Computed values

| Crystal | Symmetry | Case | Functional | Remark | Result |
|---|---|---|---|---|---|
| m-Hf$_{0.5}$Zr$_{0.5}$O$_2$ (-111) slab in vacuum (P21/c, 6 cation layers) | - | alternating Hf and Zr planes, 2×1 supercell, clean surfaces | LDA on r²SCAN+rVV10 geometries | not checked against measurements | surface energy (mean of both faces) 1.34 J/m2; energy relative to the bulk monoclinic (P21/c) phase 306.7 meV per cation; magnitude of the difference between its faces' vacuum levels 0.01 eV |
| amorphous In$_2$O$_3$ | - | O atom (bonded to 3 In; 3.42 Å from the defect) at interstitial H (charge +1; as a hydroxyl; nearest metals In at 2.7 Å, In at 2.8 Å, In at 3.1 Å, In at 3.2 Å and In at 3.2 Å) | r2SCAN meta-GGA | such values missed their lab check; a learned potential made the glass; includes a lasting rearrangement of the glass | quadrupole coupling C_Q of ¹⁷O 6.07 MHz; field-gradient asymmetry η 0.27 |
| CH$_3$C(O)CHCCH adsorbed on the (010) surface of ScSi with mixed Sc/Si termination (lattice parameters c < a < b) | - | - | r²SCAN+rVV10//rev-vdW-DF2 | the same calculation in rev-vdW-DF2 missed its lab check; the program warned about an electronic state | formation energy (against CH4(g), H2O(g) and H2(g)) 4.57 eV |
| Mo native oxide, modeled as a-MoO$_3$ with 4.1 OH/nm² | - | reaction MoO2Br2 → MoO2Br* + Br*, cell footprint 1.46 nm² | HSE06-D3(BJ)//r²SCAN+rVV10 | r2SCAN+rVV10 missed its lab check on barriers; from a constrained structure, not a true saddle; one patch of a glass that a learned potential made | activation barrier (from the adsorbed state) 0.53 eV; transition-state energy (relative to the separated reactants) -0.31 eV |
| MoF$_5$ adsorbed on the Si-terminated (112) surface of tetragonal MoSi$_2$ | - | - | RPBE//rev-vdW-DF2 | the same calculation in rev-vdW-DF2 missed its lab check | adsorption energy (negative if bound) -1.73 eV; formation energy (against Mo(s), HF(g) and H2(g)) -2.40 eV |
| polar orthorhombic (Pca21) Hf0.25Zr0.75O2 with Ca on 3.12% of the cation sites and compensating vacancies on 1.56% of the O sites | - | stress-free, one quasi-random Zr24Hf7CaO63 cell | DFT-LDA | - | mean static permittivity (at fixed strain) 23.9; static permittivity along the long axis a (at fixed strain) 20.6; static permittivity along b (at fixed strain) 25.4; static permittivity along the polar axis c (at fixed strain) 25.7 |
| a-AlN | - | reaction Al-N + HF → Al-F + H-N of one molecule with one Al-N bond, for one 1.99 Å bond chosen as representative, with 4 N around the Al under attack and 4 Al around the leaving N, at 102°, 103° and 126° to the bond | rev-vdW-DF2 on r²SCAN+rVV10 geometries | the same calculation in r2SCAN+rVV10 missed its lab check on reaction energies; a learned potential made the glass; other bonds change too; the search is unsure in glasses with a metal; the molecule falls apart with no barrier | reaction energy (from the free gas and the empty glass, negative if favourable) -0.21 eV |
| the aqueous cleavage of the Si-N bond of Si(OH)3-NH2 (a cluster model of silicon nitride) by water (helped by H2SO4) | - | 3 further explicit waters, etchant at 1 mol/L, its parts already together, associative path | r²SCAN-D4/SMD//B3LYP-D4 | this method missed its lab check; ωB97M-V's Si-N barriers are far below those from measured etch rates | Gibbs energy barrier at 25 °C (largest rise from the reactants or any minimum reached first, even off the path) 32.2 kJ/mol; log10 of the Eyring rate per bond in s⁻¹ (25 °C, 1 mol/L of preassociated etchant) 7.1 |
| atomic H adsorbed on Ru(10-15) precovered with 1.8 PhEt per nm² | - | 1.69 nm² cell, PhEt: ethylbenzene | rev-vdW-DF2 | this method missed its lab check on clean surfaces | formation energy (against H2(g)) -0.64 eV |
| amorphous SiO$_2$ with 4.1×10¹⁴ OH/cm² | - | Mo(CO)6 adsorbed on a full inhibitor layer of bis(dimethylamino)dimethylsilane (bound by SiMe2(NMe2)2 + H* → SiC4H12N* + C2H7N; 2.1 per nm²), 1.45 nm² supercell, gas pressure 10 Pa | transition-state theory on r²SCAN+rVV10 | not checked against measurements; one patch of a glass that a learned potential made; the slab has a lower form; with estimated vibrations | log10 of the equilibrium fractional coverage by the intact molecule, ignoring reactions (250 °C) -8.1 |
| gaseous TiCl(OMe)3 | - | name: chlorotrimethoxotitanium | binary-encounter-Bethe (BEB) theory on Hartree-Fock orbitals with an ωB97M-V threshold | not checked against measurements; Hartree-Fock's electronic state may differ from DFT's | total electron-impact ionization cross section at 12 eV 0.403 Å²; total electron-impact ionization cross section at 15 eV 1.96 Å²; total electron-impact ionization cross section at 20 eV 5.55 Å²; total electron-impact ionization cross section at 30 eV 11.5 Å²; total electron-impact ionization cross section at 50 eV 17.0 Å²; total electron-impact ionization cross section at 70 eV 18.5 Å² |
| fluorite-type CoSi2 | Fm-3m | - | r2SCAN meta-GGA | not checked against measurements | Fermi surface area summed over both spins 32.8 Å⁻²; mean Fermi velocity 8.18 ×10⁵ m/s; density of states at the Fermi level 0.320 states/(eV atom) |